First-principles data

Formula; Case; Functional; Remark; IR band intensity per simulation cell (electric field along the surface normal) [km/mol]
α-cristobalite SiO₂(101) surface with 4.9 single silanol groups per nm²; band of the C-C stretch of CH3 bonded to C (one mode per cell) at the reacting site after the step Hf-O-H* + ZnEt2 → Hf-O-ZnEt* + C2H6 (earlier: HfCl4 binds at O-H and loses Cl as HCl, then H2O replaces the grafted group's Cl with OH, releasing HCl (three times)), 1.6 nm² supercell; DFT (PBEsol); "not checked against measurements; another conformer than in r2SCAN+rVV10; the product may have lower forms"; 30